[SCAN+rVV10] Na₃Ta₂BiO₉ (space group #164): energy of formation = -2.31 eV/atom
[MS-B86bl] YAuSTe (space group R-3m) (remark: doubtful: it includes the strain energy of another functional's geometry): energy of formation = -1.15 eV/atom